Calculated properties

Formula; Symmetry; Functional; Energy relative to the P-43m phase [meV atom⁻¹]
Ni4N; Pm-3m; SevenNet-0 (machine-learned potential); -189.7